orthorhombic AgSbS₂ (No. 62), +1% biaxial strain in the (010) plane; mBJ; calculated band gap: 1.73 eV; vs expt.: unstrained AgSbS2 (phase not stated): band gap = 1.72 eV
orthorhombic Ni₇PdPtMn₃ (No. 47), at 1.5 GPa; PBEsol+DMFT; calculated band gap: 0.00 eV
hexagonal AlB₂ (No. 191), +2% uniaxial strain along [1-100], other dimensions held; HSE06; calculated band gap: 0.00 eV
trigonal Si₂Ge₃C (No. 156); mBEEF; calculated band gap: 0.00 eV